Computed values

At the DFT-LDA level, Sr2BiNbO6 in C2/m shows a theoretical electronic band gap of 1.9 eV.
At the MS-PBEl level, TaRuCu3Pt in Cm (Cm order with 42% unlike pairs) shows a density of states within about 0.4 eV of the Fermi energy of 0.696 states/eV per atom.